First-principles data

NaPbVO₄ (P2₁/m) by r²SCAN+rVV10 → calculated least direct gap 3.91 eV, calculated band gap with spin-orbit coupling 3.45 eV
KW₂O₅(AsO₄) (P2₁2₁2₁) by HSE06 → calculated least direct gap 3.47 eV, calculated band gap with spin-orbit coupling 3.45 eV, calculated least direct gap with spin-orbit coupling 3.45 eV
TlBa2PrCu2O7 (P4/mmm) by HSE06 (remark: 4f levels left out) → calculated least direct gap 2.41 eV
(H₃O)BePO₄ (Pna2₁) by r²SCAN → calculated least direct gap 6.27 eV